| Formula | Symmetry | Theory | Density [g/cm³] | Energy above competing phases [meV/atom] | Cohesive energy [eV/atom] |
|---|---|---|---|---|---|
| BiIn2SbS6 | No. 31 | r2SCAN+rVV10 | 5.25 | 3 | 3.50 |
| NaLuSiO4 | Pnma | DFT (r2SCAN) | 5.43 | -39 | 6.24 |